crystal, space group, case, method, remark, result
SrAs₂O₆, "P3̄1m, trigonal", "chlorine incorporated on the oxygen sublattice, in the growth regime where the defect forms most readily", r²SCAN with HSE06 band edges, further charges may be stable, defect formation energy with E_F halfway between the VBM and CBM 1.90 eV
B-Ta2O5, C2/c, "C on O's site, site 8f at 0.11 0.45 0.97", DD-RSH-CAM, -, (+4/+2) level relative to the valence band maximum 3.90 eV; (+4/+2) level's depth below the conduction band minimum 1.80 eV
CsPbAsO₄, "P2₁/m, monoclinic", thallium incorporated on the lead sublattice, HSE06, -, (+1/-1) level relative to the valence band maximum 1.72 eV; (+1/-1) level's depth below the conduction band minimum 3.01 eV
Ca3Al2TiO8, P21, "(001) surface, ending in 2 O over Ti, from the bulk band edges", r2SCAN, -, ionization potential (IP) 6.63 eV